Simulation summary

At the r2SCAN+rVV10 level, a surface Zn atom (bonded to 4 O; 1.3 Å below the adsorbate-free surface's top heavy atom; one of 2 alike) beside intact adsorbed H2O2 on hydroxylated (0001) surface of wurtzite ZnO with 5.6 bridging OH groups per nm² (areal coverage of 0.92 per square nanometer) (remark: the slab has an unscreened polarization field; at best metastable, as a reacted form is lower; a bond of the surface opens) shows a d<sub>min</sub>(Zn–O) of 1.95 angstrom and a maximum Zn–O bond length of 2.08 angstrom. According to r2SCAN+rVV10, a Zn atom (bonded to 3 O of the surface) of the adsorbed product of the step ZnEt* → Zn* + Et* (earlier: ZnEt2 dissociates at its bond to Et) on bare (-111) surface of monoclinic ZrO<sub>2</sub> (areal coverage of 0.75 per square nanometer) (remark: the product may have lower forms) has a shortest Zn–O bond length to the surface of 1.83 angstrom, a longest adsorbate–surface Zn–O bond of 2.12 angstrom and a height above the topmost non-hydrogen atom of the adsorbate-free surface of 0.6 angstrom.